{"formula": "amorphous InGaZnO4 (cooled at 270 K/ps)", "case": "Ga atom (bonded to 4 O; 2.76 Å from the defect) at interstitial H (charge -1; as a hydroxyl; nearest metals Zn at 2.4 Å, Ga at 2.4 Å, Ga at 2.8 Å, Ga at 3.4 Å and Ga at 3.6 Å)", "xc": "HSE06 on r2SCAN geometries", "remark": "such values missed their lab check; a learned potential made the glass; metals trap two of the electrons, and in HSE06 such forms are almost never as stable as charge +1; includes a lasting rearrangement of the glass", "quadrupole coupling C_Q of ⁷¹Ga [MHz]": -24.9}
{"formula": "SrZrO3 in its perovskite form", "case": "(111) layer biaxially strained by +2%, P21/c space group, pseudocubic axes a, b, c sorted from shortest to longest", "xc": "PBEsol on r2SCAN+rVV10 geometries", "remark": "not checked against measurements", "mean Born effective charge of O along a [e]": -2.82, "mean Born effective charge of O along b [e]": -2.82, "mean Born effective charge of O along c [e]": -2.80}
{"formula": "amorphous InGaZnO_x (In/Ga/Zn molar ratio 4/1/1)", "case": "O atom (bonded to 2 In, 1 Ga and 1 Zn at 1.85 to 2.43 Å), quenched, defect-free, sample ID 3", "xc": "LAK on r2SCAN geometries", "remark": "such values missed their lab check; a learned potential made the glass", "quadrupole coupling C_Q of ¹⁷O [MHz]": 3.26}
{"formula": "3C-SiC", "case": "Cr_Si, [defect] = 1×10²⁰ cm⁻³, q = +2, ignoring scattering from mobile carriers", "xc": "PBEsol (partly with r2SCAN force constants) + T-matrix and Boltzmann transport", "remark": "the same calculation in r2SCAN missed its lab check on dopants that give free carriers; the defect's scattering is probably a little low; may not be converged in the phonon mesh; from a small supercell, whose images affect the defect strongly", "lattice thermal conductivity at 300 K (with only the defect's force-constant change) [W/(m K)]": 321}
{"formula": "CHC* → CH* + C* on O-precovered Mo(110) (6.2 O/nm²)", "case": "simulation cell of 1.12 nm² in the surface plane", "xc": "rev-vdW-DF2", "remark": "not checked against measurements; the layer rearranges into a higher form than its reference, and a lower one may exist", "reaction energy (each species adsorbed separately) [eV]": -0.35}
{"formula": "Al-substituted Pbca ZrO2 (antipolar orthorhombic), Al/(all cations) = 6.25%, compensating O vacancy site fraction = 1.56%", "case": "polar-phase (001) in-plane lattice, ε_∥ = 0%, this phase in its lowest-energy epitaxial orientation, single quasirandom Zr30Al2O63 supercell", "xc": "r2SCAN+rVV10", "effective coordination number of Al": 4.8, "mean bond length of Al [Å]": 1.905, "effective coordination number of Zr": 6.7, "mean bond length of Zr [Å]": 2.143, "effective coordination number of O": 3.3, "mean bond length of O [Å]": 2.123}
{"formula": "clean anatase TiO2(101) surface", "case": "etch step Br2(g) → Br (on 1 O) + Br (on 1 Ti) (Br2 breaking its Br-Br bond), periodic slab with a lateral area of 1.16 nm²", "xc": "RPBE//r2SCAN+rVV10", "remark": "not checked against measurements; a lower path may exist", "activation barrier (from the adsorbed state) [eV]": 1.34, "transition-state energy (relative to the separated reactants) [eV]": 1.48, "reverse barrier [eV]": 0.35, "overall barrier (largest rise from any state to a later one) [eV]": 1.48}
{"formula": "tetragonal (P42/nmc) ZrO2 with Ce on 6.25% of the cation sites", "case": "clamped to the polar phase's (001) plane at -3% biaxial strain, in its own lowest orientation, one quasi-random Zr30Ce2O64 cell", "xc": "GGA-PBEsol", "remark": "not checked against measurements", "mean optical permittivity": 5.73}
{"formula": "hexagonal wurtzite Al0.75Y0.25N(0001) slab between the Ta-terminated (111) surfaces of two TaN electrodes shorted together", "case": "8 cation layers thick, ordered alloy with minority cations in zigzag chains, rock-salt TaN strained to match the film, abrupt interfaces, single domain", "xc": "TASK on r2SCAN+rVV10 geometries", "remark": "the same calculation in r2SCAN+rVV10 missed its lab check; the electrode is strained by up to 7.8%; an electrode reconstructed; includes any change in the interface's bonding", "change in the electron barrier on polarization switching (pointing away from the electrode minus toward it) [eV]": -0.40}
{"formula": "formation of the RuCl3⁺/H⁻ ion pair in electron collisions with free RuHCl3 molecules", "xc": "ωB97M-V//ωB97X-D3(BJ)", "remark": "not checked against measurements; a ground state's spin is unsure", "thermochemical threshold energy at 0 K [eV]": 11.27}
{"formula": "polar orthorhombic HfO2 (space group Pca2_1) with 3.12% of the cations replaced by Y and 1.56% of the anions replaced by F", "case": "zero external stress, one special quasi-random Hf31YO63F cell, domain-wall-free switching with interchange of the spacer and polar layers", "xc": "GGA-PBEsol", "remark": "the same calculation in r2SCAN+rVV10 missed its lab check; another path to the same state is lower; real films switch at far lower fields", "intrinsic coercive field from the path's steepest slope (forward) [MV/cm]": 16.6, "intrinsic coercive field from the path's steepest slope (backward) [MV/cm]": 15.0}
{"formula": "otherwise Cl-covered Si(001)-2×1", "case": "reaction GeH3CH3(g) → GeH2CH3* + H* (dissociative adsorption) at the two atoms of one dimer (bare Si and bare Si), 2.36 nm² cell", "xc": "r2SCAN+rVV10", "length of the new Ge-Si bond in the product [Å]": 2.40, "length of the new H-Si bond in the product [Å]": 1.49}
{"formula": "monoclinic ZrO2", "sg": "P21/c", "case": "Vac_O, O sublattice position coordinated by 3 Zr atoms, mean separation 2.09 Å, total spin magnetization 1 μB (charge state +1), 0 μB (charge state 0), metastable state of the 0 defect", "xc": "HSE", "remark": "such values missed their lab check", "relaxation energy (charge +1, from the geometry of charge 0) [eV]": 0.94, "Huang Rhys factor (charge +1, from the geometry of charge 0)": 24, "effective phonon energy (charge +1, along the +1/0 configuration coordinate) [meV]": 33, "relaxation energy (charge 0, from the geometry of charge +1) [eV]": 0.86, "Huang Rhys factor (charge 0, from the geometry of charge +1)": 22, "effective phonon energy (charge 0, along the +1/0 configuration coordinate) [meV]": 30}
{"formula": "polar orthorhombic (Pca21) Hf0.5Zr0.5O2", "case": "(111) film at 0% biaxial strain, one quasi-random Hf16Zr16O64 cell, uniform polarization reversal with oxygen crossing the cation planes, through Pbcm", "xc": "GGA-PBEsol", "remark": "not checked against measurements", "switching barrier [meV per formula unit]": 155.5, "spontaneous polarization (half the charge switched along c) [μC/cm²]": 66.9}
{"formula": "Mo3Si", "sg": "Pm-3n", "case": "freestanding 0.67 nm (100) film, 5-layer slab, Mo/Si-terminated on both sides", "xc": "r²SCAN", "remark": "not checked against measurements", "excess energy over the bulk crystal (0 K, surplus atoms referred to diamond Si) [eV/atom]": 0.674, "excess energy per nominal surface area (0 K, surplus atoms referred to diamond Si) [J/m²]": 2.49}
{"formula": "Mo substituted at the Ti position in non-crystalline TiN", "case": "averaged over sites", "xc": "RPBE on r2SCAN geometries", "remark": "not checked against measurements; a learned potential made the glass; the electronic state varies in some hops; sites were chosen for an easy hop of the host's atom", "barrier to hop into a neighbouring Ti vacancy [eV]": 1.73, "activation energy of the vacancy hop relative to Ti's own (barrier difference less binding) [eV]": 0.48}
{"formula": "formation of the FeBr⁺/O⁻ ion pair in electron collisions with free FeOBr molecules", "xc": "B2GP-PLYP-D3(BJ)//ωB97X-D3(BJ)", "remark": "not checked against measurements", "thermochemical threshold energy at 0 K [eV]": 11.16}
{"formula": "monoclinic HfO2", "sg": "P21/c", "case": "interstitial O, net spin 1 μB at charge +1 and 0 μB at charge 0", "xc": "DD-r2SCAN", "transition level above valence band (+1/0) [eV]": 1.33, "transition level below conduction band (+1/0) [eV]": 5.25}
{"formula": "gas-phase ion-pair formation e⁻ + WO2Me2 → WO2Me⁻ + CH3⁺ + e⁻", "xc": "CCSD(T)//ωB97X-D3(BJ)", "remark": "not checked against measurements; some of this molecule's thresholds have a large triples correction", "thermochemical threshold energy at 0 K [eV]": 11.31}
{"formula": "HfZrO4", "sg": "P-1", "case": "Cu on Zr's site, an ordered alloy", "xc": "G₀W₀@r2SCAN + r2SCAN relaxation energies", "remark": "less sure for a partly filled d or f shell; the host's gap may be too narrow; not converged with the cell's size; not checked against measurements", "transition level above valence band (+2/+1) [eV]": 0.43, "transition level above valence band (-2/-3) [eV]": 4.80}
{"formula": "BH3* + Cl* → BH2* + HCl* step on the (111) surface of Ni", "xc": "harmonic transition-state theory on optB88-vdW//rev-vdW-DF2", "remark": "the same calculation in rev-vdW-DF2 missed its lab check on barriers; probably too high; only an estimate, as no saddle converged", "log10 of the forward rate constant in s⁻¹ (200 °C, per site at unit coverages)": -1.8, "log10 of the forward rate constant in s⁻¹ (300 °C, per site at unit coverages)": 1.4, "log10 of the forward rate constant in s⁻¹ (400 °C, per site at unit coverages)": 3.7, "log10 of the backward rate constant in s⁻¹ (300 °C, per site at unit coverages)": 12.1}
{"formula": "gas-phase DEA reaction SiH2BrI + e⁻ → SiH2Br + I⁻", "xc": "ωB97M-V//ωB97X-D3(BJ)", "remark": "not checked against measurements", "thermochemical threshold energy at 0 K [eV]": 0.17}
{"formula": "clean (10-10)-oriented AlN surface", "case": "B atom (in BCl2; bonded to 2 Cl, and to N of the surface) of reacted BCl3 (split into BCl2 (on Al and N) and Cl (on Al)), adsorbed at a surface density of 1.08 × 10¹⁴ per cm²", "xc": "r2SCAN ΔSCF on r2SCAN+rVV10 geometries", "remark": "not checked against measurements; other products may be lower; less sure, as electrons probably drifted into a level that the hole pulls down", "core-level B 1s binding-energy shift (relative to B bonded to 3 Cl in gaseous BCl3) [eV]": -1.92, "final-state (screening) part of the B 1s shift (relative to B bonded to 3 Cl in gaseous BCl3) [eV]": -1.69}
{"formula": "polar orthorhombic (Pca21) Hf0.5Zr0.5O2 with Ti on 6.25% of the cation sites", "case": "clamped to the polar phase's (001) plane at -1% biaxial strain, in its own lowest orientation, one quasi-random Hf15Zr15Ti2O64 cell", "xc": "r²SCAN", "remark": "not checked against measurements", "shortest edge of the pseudocubic cell [Å]": 4.980, "middle edge of the pseudocubic cell [Å]": 5.093, "longest edge of the pseudocubic cell [Å]": 5.212}